Computed values

At the MACE-MPA-0 (machine-learned potential) level, In substituting for Hg in Hg3AsS4Br (P63mc) (1 out of 12) shows a substitution energy of -0.76 eV.
At the LDA level, Al substituting for Ga (next to 1 Fe and 10 Ga) in MnFeGa12 (Amm2) (1 out of 24) (remark: doubtful: it includes the strain energy of another functional's geometry) shows a substitution energy of -0.29 eV.
According to r2SCAN, S substituting for N in Ti3FeN (Cmcm) (1 out of 6) has a substitution energy of 1.85 eV.
According to r2SCAN, In substituting for Au in AuCuAl (Ama2) (1 in 12) (remark: doubtful) has a substitution energy of 1.01 eV.
At the r2SCAN level, In substituting for Ca (site 3 of 3) in Ca5ZnO6 (C2/m) (1 out of 20) shows a substitution energy of 4.96 eV.
According to r2SCAN+rVV10, Bi substituting for vanadium (9-fold site) in SrV3O7 (Pmmn) (1 out of 12) (remark: doubtful: the cell's symmetry or starting geometry may have kept it from a lower structure) has a substitution energy of 5.11 eV.
According to r2SCAN+SOC, Al substituting for Zn in LaAgZn2 (Fm-3m) (1 out of 16) (remark: doubtful: it includes the strain energy of another functional's geometry) has a substitution energy of 0.05 eV.
According to BEEF-vdW, Ge substituting for Sb in Y2Sc2CSb2 (I4/mmm) (1 out of 10) (remark: doubtful: it includes the strain energy of another functional's geometry) has a substitution energy of 0.24 eV.
According to PBEsol, Zn substituting for Ge (site 2 of 3) in Y2AgNi3Ge4 (C222) (1 in 12) has a substitution energy of 0.53 eV.
At the SevenNet-l3i5 (machine-learned potential) level, F substituting for O (site 3 of 4) in dolerophanite (Cu2SO5) (1 out of 20) shows a substitution energy of -0.63 eV.
At the SevenNet-0 (machine-learned potential) level, Sb substituting for Cd (site 1 of 2) in CdHgSSe (Pm) (1 out of 8) shows a substitution energy of 1.08 eV.
According to HSE06, Cd substituting for Ga (site 2 of 4) in Sr3Ga8 (C2/m) (1 in 24) has a substitution energy of 0.63 eV.